formula; symmetry; theory; V/N [A^3/atom]
ordered W₀.₅Mo₀.₅B₂; R3m, #160; PBEsol; 9.0